[DFT (PBEsol)] TiSnS4 in Imma, no. 74, (110) surface plane, 7.5 Å thick film: ionization energy = 6.09 eV